We ran r²SCAN + spin-orbit coupling on Rh2CuZn in P4/mmm and found that its orbital moment of Rh for c-axis magnetisation is 0.037 μB, its orbital moment of Cu for c-axis magnetisation is 0.011 μB, its m_orb(Rh) for M ∥ a is 0.045 μB and its m_orb(Cu) for M ∥ a is 0.008 μB.
We ran DFT-r2SCAN on γ-Ni31Si12 and found that its hyperbolic bandwidth is 0.00 eV.
We ran DFT-r2SCAN on the Mössbauer signal from 193Ir nuclei in Sc6IrPt5 in Cmmm and found that its nuclear quadrupole splitting of Ir is 0.14 mm/s.
We ran r²SCAN + spin-orbit coupling on Zr4MnCu in P4/mcc and found that its orbital moment of Mn for c-axis magnetisation is -0.001 μB and its m_orb(Mn) for M ∥ a is -0.004 μB.
We ran r²SCAN + spin-orbit coupling on Fe6AlSi in P4/mmm and found that its magnetocrystalline anisotropy K is 0.11 MJ/m³, its MAE is 0.011 meV per magnetic atom, its anisotropy field Ba is 0.15 T, its magnetic hardness parameter κ is 0.21 and its theoretical (BH)_max is 198 kJ/m³.
We ran r²SCAN + spin-orbit coupling on Pd14PtAl in Amm2 and found that its m_orb(Pt) for M ∥ a is 0.098 μB and its orbital moment of Pt for c-axis magnetisation is 0.104 μB.
When Ga vacancy in MgGa2SnAs4 in I-42m is calculated with DFT-HSE06 (remark: further charges may be stable), the E(+1/-1) - E_VBM is 0.93 eV, the E_CBM - E(+1/-1) is 0.24 eV, the E(-1/-3) - E_VBM is 0.96 eV and the E_CBM - E(-1/-3) is 0.20 eV.
We ran r²SCAN+U on BaV3O8 in P21/m (at 300 K) and found that its percentage of the inverse lifetime of heat-carrying phonons due to four-phonon collisions is 11 and its coherence contribution to lattice thermal conductivity in percent is 37.
When the Ga/F-terminated diamond(001) interface is calculated with r²SCAN with HSE06 band edges (remark: this method failed its lab check), the Ec − EF at the interface is 1.24 eV.
When Fr2CuF8 in I4/mmm is calculated with DFT-HSE06, the maximum magnitude of the atomic-sphere moment μ(Cu) is 0.54 μB and the maximum magnitude of the atomic-sphere moment μ(F) is 0.20 μB.
We ran r²SCAN + spin-orbit coupling on VCrB3 in Cmcm and found that its magnetocrystalline anisotropy K is 0.027 MJ/m³ and its MAE is 0.0068 meV per magnetic atom.
We ran r²SCAN with HSE06 band edges on Zr on La's site in β-La2WO6 in P212121 (site 4a at 0.07 0.08 0.92, in the growth that favours it most) (remark: further charges may be stable) and found that its energy of defect formation with the Fermi level at the gap centre is -0.37 eV.
When ScCo2NiC in P4/mmm is calculated with r²SCAN + spin-orbit coupling, the m_orb(Ni) for M ∥ a is 0.008 μB.
We ran r²SCAN + spin-orbit coupling on Nb2Co7 in Fmmm and found that its magnetocrystalline anisotropy K is 0.93 MJ/m³, its MAE is 0.091 meV per magnetic atom, its anisotropy field Ba is 2.2 T, its magnetic hardness parameter κ is 1.04 and its theoretical (BH)_max is 217 kJ/m³.
When SrMo3O6(PO4)2 in P21/m (at 300 K) is calculated with r²SCAN+U, the lattice thermal conductivity κL of an individual 100 nm crystallite along the b axis is 2.3 W/(m K) and the c-axis κph within one 100 nm crystallite is 1.8 W/(m K).
We ran DFT-r2SCAN on a neutral Pd vacancy in Co8PdS8 in Fm-3m (Pd-rich) and found that its unrelaxed formation energy E_f is 1.52 eV.
We ran DFT-r2SCAN on LaNiAuSn2 in P4/nmm and found that its electric field gradient Vzz at Au is -14.1 ×10²¹ V/m², its EFG asymmetry parameter η at the Au site is 0.00, its Au NQCC (absolute value) is 186 MHz and its highest NQR transition frequency for Au is 93.0 MHz.
We ran r²SCAN+rVV10 with HSE06 band edges on substitutional vanadium on the Pb site in α-plumbous oxide (in the growth that favours it most) (remark: further charges may be stable) and found that its charge-state +3 formation energy (EF at the VB maximum) is 0.90 eV and its charge-state +2 formation energy (EF at the VB maximum) is 0.21 eV.
When B2 LaMg in Pm-3m is calculated with DFT-r2SCAN, the DOS at the Fermi level is 0.91 per eV per atom, the Sommerfeld parameter γ from the bare DOS at EF is 4.30 mJ/(mol K²) and the theoretical density is 4.29 g/cc. Measurements on it find a Sommerfeld coefficient of 6.8 mJ/(mol K²) (specific heat).
When SrCa2YRh in P4/mmm is calculated with DFT-r2SCAN, the net spin moment is 0.07 μB per atom.
When substitutional La on the Ba site (LaBa) in NaBa4Sb3O12 in Im-3m (in the growth that favours it most) is calculated with r²SCAN with HSE06 band edges (remark: further charges may be stable), the energy of defect formation with the Fermi level at the gap centre is -0.41 eV.
When La3RhIr2Sn3 in P-62m is calculated with DFT-r2SCAN, the electric field gradient Vzz at Rh is 0.92 ×10²¹ V/m².
When Sc3Zr3FeBi2 in P-62m is calculated with DFT-r2SCAN, the AU is 0.24.
When W on Ta's site in Bi7Ta3O18 in P1 (site 1a at 0.83 0.65 0.79, in the growth that favours it most) is calculated with r²SCAN with HSE06 band edges, the energy of defect formation with the Fermi level at the gap centre is -0.02 eV.